First-principles data

crystal & symmetry & case & functional & work function [eV] \\
\hline
MoPt4 (100) & I4/m, no. 87 & t_film = 6.2 Å & PBEsol & 5.4 \\
ZrTi2In5 & I4/mmm & (100) surface, 4.3 Å film & HSEsol & 4.0 \\